First-principles data

DFT-r2SCAN predicts that high-temperature barium germanate has an average linear thermal expansion coefficient at room temperature of 13.4 ppm/°C, a mean α_L (300–1000 K) of 14.3 ppm/°C, a direction-averaged linear thermal expansivity at room temperature from a full quasi-harmonic calculation of 14.4 ppm/°C, an average Gruneisen parameter at room temperature of 1.14, an isochoric temperature derivative of pressure at room temperature of 2.2 MPa/K and a zero-point volume expansion of 0.62 % of volume.